Simulation summary

Within r2SCAN+rVV10, HgCdO2(010) covered by hexagonal Si3N4(11-20) is found to have a work of interfacial separation of 2.93 J/m2, a d_min (film–substrate) of 1.59 Å and an interfacial dipole energy of 1.92 eV.
Within r2SCAN+rVV10 with HSE06 band edges, the cubic ZrO2(110)/KZnF3(110) interface is found to have a valence-band offset (ZrO2 minus KZnF3) of 1.05 eV and a conduction-band offset (ZrO2 minus KZnF3) of -0.328 eV.